Formula, Space group, Functional, Cell volume per atom [Å³ per atom]
In₂AuBi, F-43m, PET-OMat-S (machine-learned potential), 26.2